DFT results

## oxygen vacancy in amorphous In–Hf–O (In:Hf = 5:1), mean over sites, Fermi level at the conduction band minimum, against ½O2
HSE06 results
remark: a learned potential made the glass; not checked against measurements
E^f (q = +2): 2.59 eV

## Si-terminated HfSi(210) slab (bulk axes b < c < a) with adsorbed cyclic CH(SiI2)CHCHCHCH
rev-vdW-DF2 results
remark: this method missed its lab check
formation energy relative to HI(g), SiH4(g), CH4(g) and H2(g): 1.55 eV

## missing O atom near the interface of a HfO2 film on Ge(001), 0.2 Å into the amorphous HfO2 from interface 2, the lower (001) face of Ge against HfO2, at a site bonded to 2 Ge + 1 Hf, Fermi level at the VBM of Ge, against O2 molecules
HSE06 results
remark: one site in one model; includes a wider rearrangement of the stack; not checked against measurements
defect formation energy E_f for q = 0: 2.58 eV

## H interstitial near the interfaces of a HfO2/SiO2/Si(001) gate stack, 1.3 Å into the amorphous HfO2 from interface 3, the second interface of SiO2 with HfO2, bonded to 1 O at charge +1, bonded to 2 Hf at charge -1, Fermi level at the VBM of Si, against H2 molecules
r2SCAN results
remark: one site in one model; not checked against measurements
defect formation energy E_f for q = +1: 0.02 eV

## EtCp adsorbed on Ir(100)
rev-vdW-DF2 results
remark: this method missed its lab check
formation energy relative to CH4(g) and H2(g): 3.88 eV

## Si on C's site near the interface of SiO2 on 4H-SiC(1-100), 2.1 Å into the 4H-SiC from interface 2, at a site bonded to 4 Si, Fermi level at the VBM of 4H-SiC, against Si and graphite
r2SCAN results
remark: one site in one model; includes a wider rearrangement of the stack; its rebonding leaves an atom further out short of a bond; not converged with the cell's size; not checked against measurements
defect formation energy E_f for q = +4: 4.24 eV

## AlCpCl adsorbed on Al/Cu-terminated θ-CuAl2(101)
RPBE//rev-vdW-DF2 results
remark: the same calculation in rev-vdW-DF2 missed its lab check
formation energy taking Al(s), CH4(g), HCl(g) and H2(g) as the reference states: 5.08 eV

## COOH on O/Ru(0001) at an O precoverage of 9.8 atoms/nm², 1.02 nm² surface supercell
r2SCAN+rVV10//rev-vdW-DF2 results
remark: the same calculation in rev-vdW-DF2 missed its lab check on clean surfaces
formation energy relative to H2O(g), CH4(g) and H2(g): 1.52 eV
ΔE_ads relative to the clean surface (positive = weaker adsorption): 0.42 eV

## interstitial H near the interface of amorphous Al2O3 on ZnO(11-20), 0.8 Å into the ZnO from interface 1, bonded to 1 O at charge +1, bonded to 2 Zn at charge -1, Fermi level at the VBM of ZnO, against H2 molecules
HISS results
remark: one site in one model; not checked against measurements
defect formation energy E_f for q = 0: 2.97 eV
defect formation energy E_f for q = -1: 4.76 eV

## adsorbed CH2 on the Si-terminated tetragonal-phase WSi2(112) slab with a preadsorbed CH3 coverage of 4.8 nm⁻², 1.24 nm² surface supercell
RPBE//rev-vdW-DF2 results
remark: the same calculation in rev-vdW-DF2 missed its lab check on clean surfaces
formation energy relative to CH4(g) and H2(g): 1.55 eV

## Sn on Ga's site near the interface of amorphous HfO2 on amorphous InGa3Zn2O8, 0.4 Å into the amorphous InGa3Zn2O8 from interface 2, at a site bonded to 4 O, Fermi level at the VBM of amorphous InGa3Zn2O8, against grey Sn and α-Ga
HSE06 results
remark: one site in one model; not converged with the cell's size; a hybrid's energy for a metal is a doubtful reference; not checked against measurements
defect formation energy E_f for q = -1: 5.62 eV

## CH2N adsorbed on Al/Cu-terminated η2-CuAl(001) (axes b < c < a)
r2SCAN+rVV10//rev-vdW-DF2 results
remark: the same calculation in rev-vdW-DF2 missed its lab check
formation energy relative to CH4(g), NH3(g) and H2(g): 1.32 eV

## SiH3SiHSiH3 on Si-terminated Mo3Si(110) with 5.9 I atoms per nm² preadsorbed, 1.35 nm² surface supercell
optB88-vdW//rev-vdW-DF2 results
remark: the same calculation in rev-vdW-DF2 missed its lab check on clean surfaces; an adsorbate has partly split
formation energy relative to SiH4(g) and H2(g): 0.69 eV
ΔE_ads relative to the clean surface (positive = weaker adsorption): 2.52 eV

## atomic Al adsorbed on Al/Ir-terminated IrAl(110) precovered with 7.8 Cl per nm², 1.02 nm² surface supercell
rev-vdW-DF2 results
remark: this method missed its lab check on clean surfaces; the surface itself rearranges; the layer rearranges into a higher form than its reference, and a lower one may exist; an adsorbed state may be short-lived
formation energy relative to the Al bulk phase: 0.93 eV
ΔE_ads relative to the clean surface (positive = weaker adsorption): 1.81 eV

## SiH2CH3 on CO-covered, Si-terminated CoSi2(111) (CO coverage 3.6 nm⁻²), 1.12 nm² surface supercell
rev-vdW-DF2 results
remark: this method missed its lab check on clean surfaces
formation energy relative to CH4(g), SiH4(g) and H2(g): -0.44 eV
ΔE_ads relative to the clean surface (positive = weaker adsorption): 0.19 eV

## Sc(N(CH3)2) adsorbed on Sc/Si-terminated ScSi(010) (axes c < a < b)
rev-vdW-DF2 results
remark: this method missed its lab check
formation energy taking Sc(s), CH4(g), NH3(g) and H2(g) as the reference states: 1.25 eV

## CH2OH on Al-terminated ZrAl3(110) with the ZrAl₃-type (D0₂₃) structure
optB88-vdW//rev-vdW-DF2 results
remark: the same calculation in rev-vdW-DF2 missed its lab check
formation energy relative to CH4(g), H2O(g) and H2(g): 0.49 eV

## V_N defect in the interface region of Al2O3 on Al0.25Ga0.75N(0001), 0.9 Å into the Al0.25Ga0.75N from interface 2, the N face, (000-1), of Al0.25Ga0.75N against Al2O3, at a site bonded to 1 Al + 3 Ga, Fermi level at the VBM of Al0.25Ga0.75N, against N2 molecules
r2SCAN results
remark: one site in one model; not checked against measurements
defect formation energy E_f for q = +2: 0.29 eV
defect formation energy E_f for q = +1: 0.72 eV
defect formation energy E_f for q = 0: 3.70 eV
defect formation energy E_f for q = -1: 7.14 eV

## Pd2Si (P-62m), neutral Pd vacancy
r2SCAN results
remark: not checked against measurements
defect formation energy with the Pd chemical potential set to bulk Pd: 1.58 eV

## Al(CH3)2 adsorbed on Al-terminated RuAl(100) precovered with 2.5 acac per nm², 1.61 nm² cell, acac: acetylacetonate
optB88-vdW//rev-vdW-DF2 results
remark: the same calculation in rev-vdW-DF2 missed its lab check on clean surfaces
ΔE_f (vs. Al(s), CH4(g), H2(g)): 0.34 eV

## Al on Si's site near the interface of SiO2 on the polar faces of Al0.25Ga0.75N, 1.9 Å into the amorphous SiO2 from interface 2, the N face, (000-1), of Al0.25Ga0.75N against SiO2, at a site bonded to 1 N + 3 O, Fermi level at the VBM of Al0.25Ga0.75N, against fcc Al and Si
HSE06 results
remark: one site in one model; includes a wider rearrangement of the stack; a hybrid's energy for a metal is a doubtful reference; not checked against measurements
defect formation energy E_f for q = +1: 0.24 eV

## Sn on Ga's site near the interface of amorphous Al2O3 on amorphous InGaZnO4, 2.5 Å into the amorphous InGaZnO4 from interface 2, at a site bonded to 4 O, Fermi level at the VBM of amorphous InGaZnO4, against grey Sn and α-Ga
r2SCAN results
remark: one site in one model; not converged with the cell's size; not checked against measurements
defect formation energy E_f for q = +1: 0.08 eV

## Al(CH3)2 adsorbed on the mixed aluminum/rhodium-terminated (110) face of RhAl already carrying 9.9 aluminum adatoms per square nanometer, 1.01 nm² surface supercell
optB88-vdW//rev-vdW-DF2 results
remark: the same calculation in rev-vdW-DF2 missed its lab check on clean surfaces
ΔE_f (vs. Al(s), CH4(g), H2(g)): 0.19 eV
ΔE_ads relative to the clean surface (positive = weaker adsorption): 0.39 eV

## Mo(PF3)3 adsorbed on the Si-terminated Mo5Si3(110) surface
r2SCAN+rVV10//rev-vdW-DF2 results
remark: the same calculation in rev-vdW-DF2 missed its lab check
formation energy taking Mo(s), HF(g), PH3(g) and H2(g) as the reference states: -8.00 eV

## CoCl adsorbed on the mixed cobalt/silicon-terminated (100) face of CoSi already carrying 20.5 cobalt adatoms per square nanometer, 1.17 nm² surface supercell
RPBE//rev-vdW-DF2 results
remark: the same calculation in rev-vdW-DF2 missed its lab check on clean surfaces
ΔE_f (vs. Co(s), HCl(g), H2(g)): -0.87 eV
ΔE_ads relative to the clean surface (positive = weaker adsorption): -0.28 eV

## cyclo[CH(SiH)CHCHCHCH] adsorbed on the mixed Si/Ti termination of C54-TiSi2(131), axes labelled a < b < c
optB88-vdW//rev-vdW-DF2 results
remark: the same calculation in rev-vdW-DF2 missed its lab check; some starts fell apart, so it may be short-lived
formation energy relative to SiH4(g), CH4(g) and H2(g): 3.98 eV

## self-trapped holes (a peroxide at charge +2) in amorphous In-Ga oxide (In:Ga = 1:5), mean over sites at the top of the valence band, Fermi level at the conduction band minimum, against the perfect film
HISS results
remark: a learned potential made the glass; not checked against measurements, and a related check on crystals missed
E^f (q = +2): 5.21 eV

## near-interface H interstitial in SiO2/Si(001), 1.2 Å into the Si from interface 1, bonded to 2 Si at charge +1 and to 1 Si at charge -1, E_F at the Si VBM, vs. H2 molecules
HSE06 results
remark: one site in one model; not checked against measurements
defect formation energy E_f for q = +1: 0.47 eV
defect formation energy E_f for q = 0: 1.25 eV
defect formation energy E_f for q = -1: 1.90 eV

## CH2OH adsorbed on the Rh(211) surface precovered with 2.8 × 10^14 CH2CHCH2/cm², 1.07 nm² surface supercell
RPBE//rev-vdW-DF2 results
remark: the same calculation in rev-vdW-DF2 missed its lab check on clean surfaces
formation energy relative to CH4(g), H2O(g) and H2(g): 1.99 eV
ΔE_ads relative to the clean surface (positive = weaker adsorption): 0.64 eV

## interstitial H near the interface of HfO2 on In-terminated InAs(001), 6.2 Å into the InAs from interface 1, the upper cation-terminated (001) face of InAs against HfO2, bonded to 1 As at charge +1, bonded to 1 In at charge -1, Fermi level at the VBM of InAs, against H2 molecules
HISS results
remark: one site in one model; its depth differs with its charge; not checked against measurements
defect formation energy E_f for q = -1: 2.44 eV

## C2H5 on Br/Mo(110) at an Br precoverage of 5.3 atoms/nm², 1.12 nm² surface supercell
rev-vdW-DF2 results
remark: this method missed its lab check on clean surfaces; the layer rearranges into a higher form than its reference, and a lower one may exist
formation energy relative to CH4(g) and H2(g): 1.08 eV
ΔE_ads relative to the clean surface (positive = weaker adsorption): 0.67 eV

## germanium interstitial (Ge_i) in the vicinity of the interface between HfO2/SiO2 and Si0.75Ge0.25(001) coherently strained to silicon, 0.9 Å into the Si0.75Ge0.25 from interface 4, the lower (001) face of Si0.75Ge0.25 against SiO2, bonded to 3 O at charge +2, bonded to 2 Si at charge -1, Fermi level at the VBM of Si0.75Ge0.25, against Ge
HSE06 results
remark: one site in one model; not checked against measurements
defect formation energy E_f for q = +1: 2.29 eV
defect formation energy E_f for q = 0: 2.10 eV
defect formation energy E_f for q = -1: 3.79 eV